Calculated properties

Formula & Space group & Case & Functional & Remark & Result \\
\hline
near-interface Zn_Al in an a-Al$_2$O$_3$/a-In$_3$GaZn$_2$O$_8$ stack & - & 1.2 Å into the amorphous Al2O3 from interface 2, at a site bonded to 4 O & HISS & one site in one model; involves a charge at which the stack's own anions bond to each other; the same calculation in HSE06 missed its lab check & +1/-1 trap level above the valence band edge of amorphous In$_3$GaZn$_2$O$_8$ 1.29 eV \\
oxidation by H$_2$O$_2$(aq) combined with F⁻ of the germanium-silicon bond in the GeH(OH)$_2$-SiH$_3$ cluster used to model SiGe & - & 3 further explicit waters, etchant at 1 mol/L, its parts already together, multistep oxidation & r²SCAN-D4/SMD//B3LYP-D4 & this method missed its lab check; the change with temperature is unreliable; ωB97M-V's barriers for Ge and SiGe are far above those from measured etch rates & common logarithm of the transition-state theory (TST) rate per bond per second with 1 molar pre-associated etchant at 80 °C 2.5 \\
Ti$_2$CN & I4$_1$/amd & $\mathrm{Zn_{i}}$, an ordered alloy & PBEsol on r²SCAN geometries & not checked against measurements & Zn defect formation energy (reference: elemental bulk Zn) 7.98 eV \\
Al$_3$Ir & P6$_3$/mmc & free-standing 1.6 nm diameter [2-1-10] nanowire, 56 atoms per repeat, as Al42Ir14 & PBEsol + non-self-consistent spin-orbit coupling on rescaled r²SCAN geometries & partly reconstructed from the ideal cut; a slightly lower magnetic state may exist & density of states at the Fermi level 0.304 states/(eV atom) \\
zinc blende AlN with Sr on 8.33% of the cation sites and Hf on 8.33% of the cation sites & - & stress-free, one quasi-random Al40Sr4Hf4N48 cell & HSE06 on r²SCAN+rVV10 geometries & this method missed its lab check & theoretical bandgap (counting any defect levels) 3.11 eV \\
cubic Y$_2$O$_3$ & - & $\mathrm{Ge_{Y}}$, on the Y site with 6 O neighbours at a mean 2.28 Å, net spin 0 μB at charge -1 and 1 μB at charge -2, in a metastable form at charge -1 & HSE06 & one vibration describes it poorly; from an extrapolated curve; such barriers missed their lab check, and real ones can be far lower & non-radiative electron-capture barrier by Marcus theory, starting from charge state -1 0.12 eV \\
SiC & P6$_3$mc & O on Si's site at the single Shockley stacking fault (3,1) on (0001), 4H polytype, Zhdanov numbers counted towards the Si face, charge 0 & r²SCAN (VASP) & not checked against measurements & segregation energy E$_{seg}$ from a hexagonal site in the bulk to the site nearest the stacking-fault plane (negative values indicate attraction) 0.012 eV; E$_{seg}$ (lowest-energy site near the SF vs. bulk h site, negative = bound) -0.013 eV \\
amorphous 4:2:3 indium-gallium-zinc oxide & - & In atom (bonded to 5 O; 3.58 Å from the defect) at an O vacancy (charge 0; the missing O was bonded to 2 In and 2 Zn; nearest metals Zn at 1.8 Å, In at 1.9 Å, Zn at 2.1 Å, In at 2.4 Å and Ga at 3.4 Å) & r²SCAN & not checked against measurements; a learned potential made the glass; with the core hole its sign may differ & ΔE$_B$(In 1s, initial state) with respect to the pristine-film In average 0.16 eV; initial-state indium 1s core-electron binding energy minus that of the same atom without the defect 0.04 eV \\
aqueous-phase equilibrium with reactants [Cu(H$_2$O)$_4$]⁺ + C$_6$H$_{18}$N$_4$ and products [Cu(C$_6$H$_{18}$N$_4$)]⁺ + 4 H$_2$O & - & ligand, in any protonation state: triethylenetetramine & PBE0-D3(BJ)/SMD//B3LYP-D4 with no outer waters & the same calculation in ωB97M-V/SMD missed its lab check; the method's mean absolute error on like measurements is 10.0 log units & log10 of the stability constant at 25 °C 24.4 \\
cleavage of the Si–Ge bond by aqueous HF$_2$⁻ in the SiH$_2$(GeH$_3$)-GeH$_3$ cluster model of SiGe & - & 4 further explicit waters, etchant at 1 mol/L, an alternative to the lowest path found, associative path & ωB97M-V/C-PCM//B3LYP-D4 & this method missed its lab check; rough, as a constrained structure stands in for a saddle; ωB97M-V's barriers for Ge and SiGe are far above those from measured etch rates & Gibbs free energy barrier at 25 °C (largest rise from the reactants or any preceding minimum) 91.1 kJ/mol \\
solid C9H19BN2 (SMILES [BH3-]c1n(C(C)C)cc[n+]1C(C)C) & - & molecular crystal, space group P21/c, 4 formula units per primitive cell & rev-vdW-DF2 & this method missed its lab check on differences between like compounds; melting and decomposition are ignored; a very soft mode may overstate the entropy and pressure; this functional's sublimation energies depend on the pseudopotentials & base-10 logarithm of the vapor pressure in Pa at 25 °C -1.6; base-10 logarithm of the vapor pressure in Pa at 50 °C -0.2; base-10 logarithm of the vapor pressure in Pa at 100 °C 2.2; base-10 logarithm of the vapor pressure in Pa at 150 °C 4.0; equilibrium sublimation temperature at p = 1 Torr 371 K \\
the gas-phase ligand exchange TiH2F2 + SiH4 → TiH3F + SiH3F & - & - & PW6B95-D3(BJ)//ωB97X-D3(BJ) & not checked against measurements & enthalpy change of the reaction at 298 K 110.4 kJ/mol \\